First-principles data

Within PBE0-D3(BJ)/SMD//B3LYP-D4 with no outer waters, the aqueous conversion of [BiBr(H2O)7]²⁺ (dodecahedral, singlet) to [BiBr(H2O)5]²⁺ (pentagonal pyramidal, singlet) (balanced by liquid water) (remark: not checked against measurements) is found to have a ΔG°(25 °C) of 8.5 kJ mol⁻¹.
Within r²SCAN with HSE06 band edges + a polaron self-interaction correction, a potassium dopant on a silicon site (KSi) in zircon (ZrSiO<sub>4</sub>) (remark: a charge may not be stable; the host's gap may be too narrow; the carriers probably lie mostly on the host's atoms) is found to have a (-/2-) level relative to the valence band maximum of 2.87 eV, a (-/2-) level's depth below the conduction band minimum of 3.58 eV, a (2-/3-) level relative to the valence band maximum of 3.00 eV and a (2-/3-) level's depth below the conduction band minimum of 3.45 eV.
An O atom (bonded to 3 In and 1 Ga; 2.36 Å from the defect) at an O vacancy holding two H (charge 0; as two H on metals; the missing O was bonded to 2 In and 2 Ga; nearest metals In at 1.9 Å, Ga at 2.1 Å, In at 2.1 Å, Ga at 2.9 Å and Ga at 3.4 Å) in amorphous In-Ga oxide (In:Ga = 2:1) was studied in DFT (r2SCAN) (remark: not checked against measurements; a learned potential made the glass; includes a lasting rearrangement of the glass; with the core hole its sign may differ), where its O 1s XPS binding energy shift (initial-state approximation) referenced to the mean of all O sites in the defect-free film equals 0.12 eV and its initial-state O 1s core-level binding energy shift relative to the same atom in the defect-free structure equals 0.18 eV.
the reaction MoO2(acac)2* → MoO2(acac)* + acac* on Mo(110) precovered with 1.1 acac per nm² (1.75 nm² cell, acac: acetylacetonate) was studied in RPBE//rev-vdW-DF2 (remark: the barrier may be far too high, as the path may not begin at the reactant's lowest pose; the search may have missed a lower arrangement of the layer; the clean surface's value is doubtful), where its change in transition-state energy from the clean surface, with both energies relative to the gas equals 0.60 eV.
Within r²SCAN + T-matrix and Boltzmann transport, a bromine dopant on an oxygen site (BrO) in wurtzite ZnO [P6<sub>3</sub>mc] (charge +1, no free-carrier scattering, 1e20 defects/cm³) (remark: this method missed its lab check on dopants that give free carriers; the defect's scattering is probably a little low; the longest shear waves are probably too slow) is found to have an avg. phonon-defect relaxation rate 1/τ<sub>def</sub> (f = 0.5 THz) of 0.026 ns⁻¹ and an avg. phonon-defect relaxation rate 1/τ<sub>def</sub> (f = 1 THz) of 0.61 ns⁻¹.
A strontium dopant on a carbon site (SrC) in Si<sub>2</sub>CN<sub>4</sub> [Aea2] was studied in hybrid DFT (HSE06) (remark: this charge state isn't settled), where its shortest Sr–N bond length, q = +1 equals 2.38 angstrom, its off-center distance of the Sr dopant, charge state +1 equals 2.50 angstrom, its shortest Sr–N bond length, q = 0 equals 2.34 angstrom, its off-center distance of the Sr dopant, charge state 0 equals 2.37 angstrom, its shortest Sr–N bond length, q = -1 equals 2.34 angstrom and its off-center distance of the Sr dopant, charge state -1 equals 1.96 angstrom.
an O dangling bond (backed by two Al) with F in place of the O near the interface of amorphous Al2O3 on monolayer WSe2 (1.5 Å into the amorphous Al2O3 from interface 1) was studied in r²SCAN+rVV10 (remark: one site in one model; not checked against measurements), where its passivation reaction energy (negative if exothermic) exchanging atoms with F2 molecules and O2 molecules (Fermi level at mid-gap of monolayer WSe2) equals -2.16 eV.
tetragonal ZrO<sub>2</sub>:Sn (P42/nmc, Sn at 6.25% of cations) (clamped to the polar phase's (001) plane at -2% biaxial strain, in its own lowest orientation, one quasi-random Zr30Sn2O64 cell) was studied in r²SCAN+rVV10 (remark: not checked against measurements), where its calculated VBM–CBM gap (counting any defect levels) equals 4.57 eV.
WS2 [P63/mmc] (2H polytype, in tension along [2-1-10], other stresses relaxed) was studied in r²SCAN+rVV10 (remark: the structure may change to another form before the highest stress), where its volumetric strain at a tensile strain of 15.3% equals 6.7 %, its volumetric strain at a tensile strain of 15.6% equals 6.7 %, its volumetric strain at a tensile strain of 15.9% equals 6.6 %, its volumetric strain at a tensile strain of 16.2% equals 5.6 %, its volumetric strain at a tensile strain of 16.6% equals 5.8 % and its volumetric strain at a tensile strain of 16.9% equals 5.2 %.
An O atom (bonded to 2 In and 2 Ga; 3.96 Å from the defect) at an O vacancy holding one H (charge -1; as H on metal; the missing O was bonded to 2 In and 1 Ga; nearest metals In at 1.9 Å, In at 2.1 Å, Ga at 2.4 Å, Ga at 3.3 Å and Ga at 3.4 Å) in amorphous indium gallium zinc oxide with an atomic ratio of In:Ga:Zn = 3:2:1 was studied in LAK on r²SCAN geometries (remark: such values missed their lab check; a learned potential made the glass; it may ionize in a larger cell; metals trap two of the electrons, and in HSE06 such forms are almost never as stable as charge +1), where its ¹⁷O quadrupolar coupling constant C_Q equals 2.14 MHz.
the gas-phase silylation Ni(CH2CHCH2)Cp + Si2Cl6 → Ni(SiCl3)Cp + SiCl3CH2CHCH2 was studied in transition-state theory with Eckart tunneling on ωB97M-V//ωB97X-D3(BJ) (remark: not checked against measurements; needs a change of spin, so may be far slower; another path, which needs no crossing of spins, may set the rate; a far lower saddle may exist), where its log10 of the HPL rate coefficient (cm³ molecule⁻¹ s⁻¹) on the triplet PES at 100 °C equals -26.5, its log10 of the HPL rate coefficient (cm³ molecule⁻¹ s⁻¹) on the triplet PES at 200 °C equals -24.0, its log10 of the HPL rate coefficient (cm³ molecule⁻¹ s⁻¹) on the triplet PES at 300 °C equals -22.4 and its log10 of the HPL rate coefficient (cm³ molecule⁻¹ s⁻¹) on the triplet PES at 400 °C equals -21.3.
Ru/Si-terminated CsCl-type RuSi(110) precovered with 14.4 Si per nm², with SiHI<sub>2</sub> adsorbed (0.97 nm² cell) was studied in r²SCAN+rVV10//rev-vdW-DF2 (remark: the same calculation in rev-vdW-DF2 missed its lab check on clean surfaces), where its formation energy relative to HI(g), SiH<sub>4</sub>(g) and H<sub>2</sub>(g) equals -2.23 eV and its ΔΔE_ads vs. clean surface (positive = weaker binding) equals 1.41 eV.
An O atom (bonded to 1 Ga and 2 Zn; 3.28 Å from the defect) at interstitial H (charge -1; as a hydroxyl; nearest metals Zn at 2.5 Å, Ga at 2.5 Å, Zn at 2.5 Å, Ga at 2.6 Å and Ga at 3.0 Å) in amorphous gallium-zinc oxide (1:1 Ga:Zn) was studied in DFT (r2SCAN) (remark: such values missed their lab check; a learned potential made the glass; metals trap two of the electrons; includes a lasting rearrangement of the glass), where its ¹⁷O quadrupolar coupling constant C_Q equals 5.05 MHz and its asymmetry parameter of the nuclear quadrupole interaction equals 0.37.
P on Si's site next to vanadium (V, which isn't a vacancy) on Si's site in 4H-SiC [P63mc] (4H polytype, charge +1, spin 1/2, on the quasi-cubic site of Si and the quasi-cubic site of Si, about C1 symmetry, nucleus: Si with 4 C at 1.88 to 1.90 Å, 3.13 Å from the atom with the most spin, mean of 2 alike) was studied in hybrid DFT (HSE06) (remark: the isotropic part lacks core polarization), where its ²⁹Si A-tensor principal component of least magnitude equals -17.6 MHz, its ²⁹Si hyperfine parameter A<sub>2</sub> (principal values ordered by magnitude) equals -18.0 MHz and its largest-magnitude principal value of the ²⁹Si hyperfine tensor equals -21.1 MHz.
Within DD-PBE0 on HSE06 geometries, vanadium (V, which isn't a vacancy) on Si's site in beta-Si3N4 [P63/m] (charge -1, spin 1, about Cs symmetry, nucleus: Si with 4 N at 1.69 to 1.75 Å, 3.16 Å from the atom with the most spin, mean of 2 alike) (remark: the isotropic part lacks core polarization) is found to have an isotropic hyperfine constant a(²⁹Si) of -11.5 MHz and an anisotropic ²⁹Si hyperfine constant b (A∥ = a + 2b) of -0.88 MHz.
Within binary-encounter-Bethe (BEB) theory on G0W0 levels//ωB97X-D3(BJ), gaseous TaF2(OH) (name: difluoro(hydroxo)tantalum) (remark: not checked against measurements) is found to have an electron collisional ionisation rate coefficient in a Maxwellian plasma with kT_e = 2 eV of 8.7e-16 m³/s, an electron collisional ionisation rate coefficient in a Maxwellian plasma with kT_e = 3 eV of 4.1e-15 m³/s, an electron collisional ionisation rate coefficient in a Maxwellian plasma with kT_e = 5 eV of 1.7e-14 m³/s and an electron collisional ionisation rate coefficient in a Maxwellian plasma with kT_e = 10 eV of 7.1e-14 m³/s.
the first transition state in the aqueous cleavage of the Si-O bond of Si(CH3)F2-OSiH3 (a cluster model of a low-k organosilicate) by F⁻ (3 further explicit waters, etchant at 1 mol/L, associative path; at this point: Si-F forms) was studied in B3LYP-D4/C-PCM, where its interatomic distance r(Si-O) for the bond to the departing group equals 1.625 angstrom, its unsigned wavenumber of the imaginary mode equals 127 cm^-1, its Si-F distance (forming bond) equals 2.358 angstrom and its ∠(forming bond, bond to LG) equals 81 deg.
the homogeneous gas reaction in which AlH(C<sub>2</sub>H<sub>5</sub>)<sub>2</sub> and SiH<sub>4</sub> swap ligands to yield AlH<sub>2</sub>(C<sub>2</sub>H<sub>5</sub>) and SiH<sub>3</sub>CH<sub>2</sub>CH<sub>3</sub> was studied in ωB97M-V//ωB97X-D3(BJ), where its Eckart κ(T) for the highest transition state at T = 100 °C equals 1.1, its Eckart κ(T) for the highest transition state at T = 200 °C equals 1.1, its Eckart κ(T) for the highest transition state at T = 300 °C equals 1 and its Eckart κ(T) for the highest transition state at T = 400 °C equals 1.
The band of the antisymmetric Al-N stretch of NH bonded to three Al (2 modes per cell) at the reacting site before the step O-H* + MoO2Cl2 → O-MoO2Cl* + HCl on AlN(10-10) passivated with one OH group on every outermost Al and one H atom on every outermost N (0.9 nm² cell) was studied in rev-vdW-DF2, where its average length of the stretching bonds equals 1.892 angstrom.
the reactant complex of the gas-phase protolysis CuI + CH3CH(CH3)OH → Cu(CH3CH(CH3)O) + HI (singlet) was studied in PW6B95-D3(BJ)//ωB97X-D3(BJ) (remark: not checked against measurements), where its enthalpy relative to the separated reactants at 298 K equals -113.3 kJ mol⁻¹.
hexagonal AlN (P63mc) with Si substituting for 2.78% of the Al atoms (1.3×10²¹ cm⁻³) (periodic array of neutral dopants, at the undoped r2SCAN lattice, site symmetry m, no spin-orbit coupling) was studied in LAK on r²SCAN geometries (remark: not checked against measurements; another form is close in energy, and other methods may prefer it), where its CB velocity ratio (doped/undoped, corrected for zone folding, at the E<sub>F</sub> expected for 1 e⁻ per dopant) equals 0.96, its unfolded conduction band (CB) weight at the Fermi level for an electron density equal to the dopant density equals 87 %, its contribution of silicon orbitals to the conduction band at the hypothetical Fermi surface for one electron per dopant equals 6.0 % and its site-projected conduction-band weight (replaced atom, before doping, at the level reached with one electron per dopant) equals 1.9 %.
Within HSE06-D3(BJ)//r²SCAN+rVV10, the etch step *YF + *O + HF(g) + HF(g) → *YF-F + *O-H + HF(g) (HF splitting its H-F bond over YF and O, with a second HF as the proton's relay) on fluorine-modified bixbyite Y<sub>2</sub>O<sub>3</sub>(111) with bridging fluorine at an areal density of 3.1 atoms/nm² (at a site with one Y that starts bonded to O at 2.21, O at 2.27, O at 2.30, O at 2.32, O at 2.34 and F at 2.40 Å, 1.94 nm² cell) (remark: not checked against measurements; no saddle was found) is found to have a largest forward energy span between any two states of the reaction profile, including desorption of 0.73 eV.
A complex of a niobium dopant on a hafnium site and a zirconium dopant on a hafnium site (NbHf–ZrHf) in monoclinic HfO<sub>2</sub> (charge -1, spin 1, about C1 symmetry, nucleus: Zr with 7 O at 1.99 to 2.28 Å, part of the defect, 3.92 Å from the atom with the most spin) was studied in hybrid DFT (HSE06) (remark: not checked against measurements), where its ⁹¹Zr nuclear quadrupole coupling constant (NQCC) equals -30.6 MHz and its nuclear quadrupole coupling asymmetry η equals 0.48.
A complex of a lithium dopant on a gallium site and a sulfur dopant on a nitrogen site (LiGa–SN) in alpha-GaN (net spin 2 μB at charge +1 and 1 μB at charge 0) was studied in HISS, where its offset ΔQ of the potential energy curve minima for charge states +1 and 0 equals 1.95 amu^½ Å and its largest atomic displacement between the +1 and 0 charge states equals 0.20 angstrom.
Within G0W0@ωB97X-D3(BJ)//ωB97X-D3(BJ), gaseous SiF3(NEtMe) (name: (ethylmethylamino)trifluorosilane) (remark: not checked against measurements) is found to have a binding energy of the occupied level numbered 15 from the HOMO, degenerate sets counted once of 20.8 eV, a binding energy of the occupied level numbered 16 from the HOMO, degenerate sets counted once of 22.6 eV, a binding energy of the occupied level numbered 17 from the HOMO, degenerate sets counted once of 24.6 eV, a binding energy of the occupied level numbered 18 from the HOMO, degenerate sets counted once of 28.6 eV, a binding energy of the occupied level numbered 19 from the HOMO, degenerate sets counted once of 37.5 eV and a binding energy of the occupied level numbered 20 from the HOMO, degenerate sets counted once of 38.3 eV.
Within PBE0-D3(BJ)/SMD//B3LYP-D4, HF<sub>2</sub>⁻-induced splitting of the Hf–N bond in the oxidized hafnium nitride surface model HfF<sub>3</sub>-NH<sub>2</sub> under aqueous conditions (3 further explicit waters, etchant at 1 mol/L, a path on which the metal first binds the new group) (remark: this method missed its lab check; the metal has fewer neighbors than in many solids, so may react far more easily than its film; the metal may hold too few waters; ωB97M-V's barriers on metals are below measured ones) is found to have a Δ‡G at 25 °C (greatest increase from the reactants or any preceding local minimum) of 50.7 kJ mol⁻¹ and a log10(k<sub>Eyring</sub>/s⁻¹) per bond at 25 °C with 1 mol/L etchant of 3.9.
Within PBEsol on r²SCAN geometries, Zn<sub>i</sub> diffusion in HfB<sub>2</sub> (hafnium boride) [P6/mmm] (remark: not checked against measurements; may not be converged with the cell's size; a lower path may be missing) is found to have a dissolution energy of Zn at the rate-limiting saddle point (reference: bulk zinc) of 11.82 eV.
A titanium interstitial defect (Ti<sub>i</sub>) in rhombohedral Bi<sub>2</sub>Se<sub>3</sub> [R-3m] was studied in hybrid DFT (HSE06) (remark: a lower state may be missing; spin-orbit coupling matters here, and is left out; less sure for a partly filled d or f shell; a charge may not be stable; this method missed its lab check), where its (4+/3+) level relative to the valence band maximum equals 0.11 eV and its (4+/3+) level's depth below the conduction band minimum equals 0.73 eV.
Within hybrid DFT (HSE06), a complex of an iron dopant on a gallium site and a zirconium dopant on a gallium site (FeGa–ZrGa) in β-Ga<sub>2</sub>O<sub>3</sub> [C2/m] (charge +1, spin 5/2, on the Ga site with 6 O at a mean 2.00 Å and the Ga site with 6 O at a mean 2.00 Å, about C1 symmetry, nucleus: Ga with 4 O at 1.83 to 1.86 Å, 3.29 Å from the atom with the most spin) (remark: the isotropic part lacks core polarization) is found to have a ⁶⁹Ga principal hyperfine coupling constant (smallest in magnitude) of 4.27 MHz, a gallium-69 hyperfine parameter along the principal axis of second-strongest coupling of 4.86 MHz and a largest-magnitude principal value of the ⁶⁹Ga hyperfine tensor of 7.05 MHz.
Within hybrid DFT (HSE06), aluminum-site bismuth in magnesium aluminium oxide spinel (using elemental reference phases for the atomic chemical potentials) (remark: not checked against measurements) is found to have an E<sub>f</sub>(q = -3, E<sub>F</sub> = E<sub>VBM</sub>) of 27.48 eV.
Within transition-state theory on RPBE//r²SCAN+rVV10, the etch step (*Ge)2(*GeH)GeF + HF(g) + NH3(g) → (*Ge)2GeF2 + *GeH2 + NH3(g) (HF breaking the Ge-Ge dimer bond, with NH3 as the proton's relay) on germanium (100) surface in the 2×1 reconstruction with one hydrogen atom at each end of every dimer (1.28 nm² cell) (remark: r2SCAN+rVV10 missed its lab check on barriers) is found to have a log10(k/s⁻¹) for barrier crossing from the adsorbed state at 25 °C of -2.1 and a log10(k/s⁻¹) for barrier crossing from the adsorbed state at 250 °C of 4.4.
Within G0W0@ωB97X-D3(BJ)//ωB97X-D3(BJ), gaseous Hf(CF3)(OMe)3 (name: trimethoxo(trifluoromethyl)hafnium) (remark: not checked against measurements) is found to have a binding energy of the occupied level numbered 1 from the HOMO, degenerate sets counted once of 10.4 eV, a binding energy of the occupied level numbered 2 from the HOMO, degenerate sets counted once of 10.7 eV, a binding energy of the occupied level numbered 3 from the HOMO, degenerate sets counted once of 11.2 eV, a binding energy of the occupied level numbered 4 from the HOMO, degenerate sets counted once of 11.7 eV, a binding energy of the occupied level numbered 5 from the HOMO, degenerate sets counted once of 14.0 eV and a binding energy of the occupied level numbered 6 from the HOMO, degenerate sets counted once of 14.6 eV.